Calculations on Zr6BSnSi (P-62m) with GGA-PBEsol yield an energy relative to the ordered P-6 structure of 8.049 meV atom⁻¹.